Within r²SCAN, ordered ZnGa2.25Al2.75 [Cmmm, orthorhombic] is found to have an avg. Bader charge (Zn) of -0.40 e, an avg. Bader charge (Ga) of -0.58 e and an avg. Bader charge (Al) of 0.62 e. sodium barium technetium hydride (NaBa2TcH6) [Fm-3m, cubic] was studied in r²SCAN, where its pressure coefficient of the band gap dE_g/dP equals 30.0 meV/GPa, its computed change in band gap per unit volumetric strain equals -1.58 eV, its computed change in the smallest direct energy gap per unit volumetric strain equals -2.63 eV and its bulk modulus (K) equals 52.9 GPa. Cs2F5IMoO4 [Cmc2_1, orthorhombic] was studied in r²SCAN, where its average Bader volume per Cs atom equals 36.4 Å^3, its average Bader volume per Mo atom equals 8.8 Å^3, its average Bader volume per I atom equals 14.9 Å^3, its average Bader volume per O atom equals 16.8 Å^3 and its average Bader volume per F atom equals 16.5 Å^3. Within r²SCAN, hafnium iron silicide (HfFeSi) [P-62m, hexagonal] is found to have an absolute local spin moment on Fe including SOC of 2.05 Bohr magnetons. Na4S4Si [P-42_1c, tetragonal] was studied in r²SCAN shifted to the HSE06 gap, where its refractive index perpendicular to the c axis at 589 nm equals 2.00 and its real part of the refractive index for E ∥ c at 589 nm equals 1.99. Within r²SCAN, intermetallic FeRuAl2 [P2/m, monoclinic] is found to have a N(EF) of 0.35 per eV per atom. Within r²SCAN+rVV10, thallium zinc tin bromide (Tl2ZnSnBr6) [R-3, rhombohedral] is found to have an effective mass of holes in the a–b plane of 0.77 m_e and a hole effective mass along the c axis of 0.98 m_e. FeV(PO4)2(OH)2 [P-1] was studied in HSE, where its computed direct band gap equals 2.83 eV. Within r²SCAN, thallium copper technetium fluoride (TlCuTcF6) [P312, trigonal] is found to have a thallium electric field gradient (Vzz) of -5.45 ×10²¹ V/m², a (Vxx − Vyy)/Vzz at the Tl site of 0.00, a copper electric field gradient (Vzz) of 2.81 ×10²¹ V/m², a (Vxx − Vyy)/Vzz at the Cu site of 0.00, an absolute value of eQV_zz/h at the copper nucleus of 14.9 MHz and a maximum copper nuclear quadrupole resonance (NQR) frequency of 7.46 MHz. intermetallic Zn2GaAl6 [C2/m, monoclinic] was studied in r²SCAN, where its number of electrons in occupied 3p states per Al atom equals 2.2 and its occupied Al 3p band center relative to the Fermi level equals -4.43 eV. intermetallic Sc2CoNiAl [Imm2, orthorhombic] was studied in r²SCAN, where its aluminum electric field gradient (Vzz) equals 3.83 ×10²¹ V/m², its (Vxx − Vyy)/Vzz at the Al site equals 0.54, its absolute value of eQV_zz/h at the aluminum nucleus equals 13.6 MHz and its maximum aluminum nuclear quadrupole resonance (NQR) frequency equals 3.87 MHz. F4HLi5 [R-3m, rhombohedral] was studied in r²SCAN + spin-orbit coupling, where its energy separation of the spin-split valence bands equals 0.00 meV, its valence-band spin-splitting coefficient α equals 0.00 eV Å, its SOC-induced conduction-band spin splitting equals 0.00 meV and its conduction band spin splitting parameter αc equals 0.00 eV Å. Within r²SCAN, rubidium gold iodide (Rb3Au2I) [I4/mmm, tetragonal] is found to have an energy separation ΔE to the next valence band of 0.00 eV. Within r²SCAN, intermetallic Ba2Cu12Zn5 [R-3m, rhombohedral] is found to have a distance between nearest zinc atoms of 2.49 Å, a minimum Cu–Zn interatomic distance of 2.50 Å and a minimum Ba–Cu interatomic distance of 3.21 Å. titanium niobium sulfide (TiNb2S6) [C2/m, monoclinic] was studied in r²SCAN+rVV10 (remark: metallic, and in good metals electrons carry most of the heat), where its ratio of bulk to shear moduli (K/G) equals 1.40, its longitudinal speed of sound equals 4.74 km/s, its transverse elastic wave velocity vt equals 2.86 km/s, its Debye velocity equals 3.17 km/s, its Debye temperature (ΘD) equals 351 K and its amorphous limit of the lattice thermal conductivity equals 0.81 W/mK. intermetallic LaRh [Cmcm, orthorhombic] was studied in r²SCAN, where its lanthanum electric field gradient (Vzz) equals 5.12 ×10²¹ V/m², its (Vxx − Vyy)/Vzz at the La site equals 0.09, its absolute value of eQV_zz/h at the lanthanum nucleus equals 25.5 MHz, its maximum lanthanum nuclear quadrupole resonance (NQR) frequency equals 5.47 MHz, its rhodium electric field gradient (Vzz) equals 6.54 ×10²¹ V/m² and its (Vxx − Vyy)/Vzz at the Rh site equals 0.63. intermetallic VNiAl2 [P4/mmm, tetragonal] was studied in r²SCAN, where its ε′(633 nm) equals 6.3 and its imaginary permittivity ε″ at 633 nm equals 16. thallium manganese vanadium telluride (Tl3Mn2VTe6) [C2/m, monoclinic] was studied in r²SCAN+rVV10, where its ωp equals 2.30 eV, its vF,rms equals 3.85 ×10⁵ m/s, its λ × ρ0 equals 40.2 ×10⁻¹⁶ Ω m², its plasma frequency along the direction where it is lowest equals 2.14 eV, its ωp,max equals 2.53 eV and its ρ × λ (best axis) equals 34.0 ×10⁻¹⁶ Ω m². Within r²SCAN, Au8Zn3Ga2 [Cmmm] is found to have a free-carrier plasma energy without interband screening of 6.98 eV, a minimum principal-axis bare plasma energy ħω_p,min of 6.75 eV, a −ε′/ε″ (633 nm) of 2.9, a solar absorptance at zero transmittance of 16 %, a daylight transmittance of a 10 nm film of 35 % and a spectral width of the hyperbolic regime of 0.00 eV. Within r²SCAN+U, MnO4Te [P2/c, monoclinic] is found to have a distance to the convex hull of 24 meV atom⁻¹, a density of 5.77 g cm⁻³ and a formation energy E_f calculated with spin–orbit coupling (SOC) of -1.502 eV per atom. O2TeV [C2/m, monoclinic] was studied in r²SCAN+U, where its average volume per atom equals 14 Å³/atom. Within r²SCAN, ordered Mg0.5Hg0.5S [P3m1, trigonal] is found to have an average Bader volume per Mg atom of 6.5 Å^3, an average Bader volume per Hg atom of 24.7 Å^3 and an average Bader volume per S atom of 33.1 Å^3. Within r²SCAN, ordered Hf0.5Zr0.5AsS [Imm2, orthorhombic] is found to have an ε′(633 nm) of 16 and an imaginary permittivity ε″ at 633 nm of 19. francium barium nickel fluoride (FrBa2Ni2F9) [R3m, rhombohedral] was studied in r²SCAN+U, where its effective mass of holes in the a–b plane equals 4.3 m_e and its hole effective mass along the c axis equals 8.5 m_e.